According to rev-vdW-DF2, hcp Pd (P6_3/mmc) has a N(E) within ~0.2 eV of E_F of 2.438 states/eV per atom.
According to DFT-LDA, ordered Hf0.5Ti0.5C (P4/mmm) has a N(E) within ~0.2 eV of E_F of 0.154 states/eV per atom and a mean Fermi velocity ⟨v_F⟩ of 5.205 10⁵ m/s.
At the PBE+D3(BJ) level, Ag5CuSn2 (Pm) (+2.25% shear strain between [001] and [010]) shows a N(E) within ~0.2 eV of E_F of 0.257 states/eV per atom.
According to rVV10, an ultrathin sheet of NbW2S3Se3 has a N(E) within ~0.2 eV of E_F of 0.463 states/eV per atom.